r2SCAN on r2SCAN+rVV10 geometries run on hydroxyl-covered monoclinic HfO2(-111) with OH densities of 2.3 nm⁻² (terminal) and 2.3 nm⁻² (bridging), Hf atom (in C5H5Hf; bonded to 5 C, and to 3 O of the surface) of the adsorbed product of the step O-H* + (O)2Hf(C5H5)(NMe2)* → (O)3Hf(C5H5)* + HNMe2 (earlier: HfCp(NMe2)3 binds at O-H and loses NMe2 as HNMe2, then the grafted group loses NMe2 as HNMe2 to another O-H), 0.76 nm⁻² coverage (remark: the product may have lower forms) finished: Hf Bader charge (ground state) = 2.40 e, Bader charge on Hf in the core-hole state, including the charge of the hole = 2.46 e, extra electrons in the adsorbate's Bader volumes with the core hole relative to the ground state (overestimate of charge transfer) = 0.58
ωB97X-D3(BJ) run on an intermediate of the gas-phase ligand exchange MoCl4 + AlI3 → MoCl3I + AlClI2, triplet, with both the old and the new bonds finished: Mo-Cl bond length (bond that breaks during the reaction) = 2.58 Å, Mayer bond order of the Mo–Cl bond broken in the reaction = 0.50, Al-I bond length (bond that breaks during the reaction) = 2.64 Å, Mayer bond order of the Al–I bond broken in the reaction = 0.58, r(Mo–I) for the bond made in the reaction = 2.64 Å, Mayer bond order of the new Mo–I bond made by the reaction = 0.92
DFT-r2SCAN run on β-Ga2O3 (No. 12), C_i, total magnetization (μB): 1 for q = +3, 0 for q = +2, metastable minimum for q = +2 (remark: one charge is never the lowest (negative U); such values missed their lab check) finished: energy released on relaxing charge state +3 from the equilibrium geometry of charge state +2 to its own = 1.89 eV
scalar-relativistic ωB97M-V run on an isolated pair of neutral Na and In atoms, lowest electronic state found, classical scattering by the repulsive part of the potential, by centre-of-mass energy (remark: not checked against measurements) finished: MTCS at 100 eV = 3.60 Å², MTCS at 300 eV = 2.15 Å², MTCS at 1000 eV = 1.05 Å², MTCS at 3000 eV = 0.496 Å²
rev-vdW-DF2//r2SCAN+rVV10 run on pristine C54-TiSi2(001), reaction MoCl5 → MoCl4* + Cl* at a full inhibitor layer of acetylacetone (enol) (bound by Hacac → C5H7O2* + H*; 2.6 per nm²), supercell area of 1.57 nm² (remark: not checked against measurements; other bonds change too; the inhibitors move aside, over an unknown barrier; the slab has a lower form) finished: ΔE_rxn (separated reactants → adsorbed products) = -2.00 eV
PBE0-D3(BJ)//ωB97X-D3(BJ) run on gas-phase dissociative electron attachment e⁻ + Ru(chd)(CO) → Ru(CO)⁻ + chd, chd: 1,3-cyclohexadiene (remark: not checked against measurements) finished: thermochemical threshold at 0 K = 1.56 eV
ωB97M-V without VV10//ωB97X-D3(BJ) run on gaseous MoH(CO), name: carbonylhydridomolybdenum finished: magnitude of the dipole moment = 2.89 D
r2SCAN+rVV10 run on individual CH4 molecule on an unsupported graphene monolayer containing a single-ring six-vacancy cluster with 6 O_C substitutions on its rim, activated complex for permeation finished: d(COM–sheet mid-plane) = 0.00 Å, in-plane separation between the molecular center of mass (COM) and the center of the defect = 0.00 Å, q_Bader(molecule) = 0.01 e, closest H(molecule)···O(sheet) contact = 2.10 Å, longest C-H bond length in the molecule = 1.079 Å, in-plane dilation Δr of the opening, as the mean displacement of the closest atoms away from the guest = 0.03 Å
LDA on r2SCAN+rVV10 geometries run on isolated slab with 3 metal-atom layers built from bulk P21/c Hf0.5Zr0.5O2 in the (110) orientation, plane-by-plane Hf/Zr ordering, uncovered surfaces (remark: not checked against measurements; it may have no barrier to the lower form; only metastable) finished: specific surface energy (mean of both faces) = 2.0 J/m², energy with respect to the bulk monoclinic (P21/c) phase = 1614.5 meV per cation, absolute value of the vacuum-level discontinuity across the film = 0.03 eV
a collision-limit estimate on ωB97M-V//PBE0-D3(BJ) run on gas-phase reaction SiCl3(NMe2) → SiCl3 + NMe2 (remark: not checked against measurements) finished: log10 of the upper limit to the high-pressure-limit rate constant (s⁻¹) at 200 °C = -25.7, log10 of the upper limit to the high-pressure-limit rate constant (s⁻¹) at 300 °C = -17.8, log10 of the upper limit to the high-pressure-limit rate constant (s⁻¹) at 400 °C = -12.3
DFT-PBEsol run on w-Al0.83Sc0.17N with 12.5% O on the anion sublattice and 4.17% compensating vacancies on the cation sublattice, cell and ions relaxed to zero stress, one Al38Sc8N42O6 SQS cell, single ferroelectric domain (remark: the same calculation in r2SCAN+rVV10 missed its lab check) finished: piezoelectric tensor component d33 = 18.1 pm/V, piezoelectric tensor component d31 = -7.0 pm/V, piezoelectric tensor component d15 = -3.1 pm/V, effective piezoelectric coefficient d33,f of a clamped film along c = 10.61 pm/V
ωB97M-V//ωB97X-D3(BJ) run on gas-phase protolysis Ru(C2H5)Cp(CO)2 + HCl → RuCpCl(CO)2 + C2H6 (remark: this method missed its lab check on transition metals' reaction enthalpies) finished: enthalpy of reaction at 298 K = -98.2 kJ/mol, ΔGr at 1 bar and 100 °C = -102.3 kJ/mol, ΔGr at 1 bar and 200 °C = -103.1 kJ/mol, ΔGr at 1 bar and 300 °C = -103.8 kJ/mol, ΔGr at 1 bar and 400 °C = -104.4 kJ/mol
DFT-HSE06 run on RhNb (No. 10), r²SCAN meta-GGA geometry, axes labelled c, a, b from longest to shortest (remark: the lattice has imaginary phonons at 295 K in one or more functionals) finished: Fermi velocity averaged over the Fermi surface = 5.49 ×10⁵ m/s
LAK on r2SCAN geometries run on underdense amorphous InGaZnO4 of density 4.75 g/cm³, O atom (bonded to 1 In, 1 Ga and 1 Zn; 3.62 Å from the defect) at interstitial H (charge -1; as H on metal; nearest metals In at 1.8 Å, Ga at 3.0 Å, Ga at 3.0 Å, In at 3.0 Å and Zn at 3.1 Å) (remark: such values missed their lab check; a learned potential made the glass; usually not the lowest form at this charge) finished: electric quadrupole coupling constant C_Q of the O-17 nucleus = -3.88 MHz
rev-vdW-DF2//r2SCAN+rVV10 run on MoOCl4 adsorbed on dried amorphous SiO2, with strained, exposed Si and 1.4 free OH per nm², coverage 0.69 per nm², intact (remark: the same calculation in r2SCAN+rVV10 missed its lab check; one small patch, and a learned potential made the glass; the surface is metastable, as it has a lower form; at best metastable, as a reacted form is lower in r2SCAN+rVV10) finished: electronic adsorption energy ΔE_ads, exothermic negative = -0.71 eV
optB88-vdW//rev-vdW-DF2 run on carbon-depositing step CCN* → CN* + C* on silicon-terminated NbSi2(10-12) (remark: the same calculation in rev-vdW-DF2 missed its lab check; the surface itself rearranges) finished: activation energy from the adsorbed reactant = 1.47 eV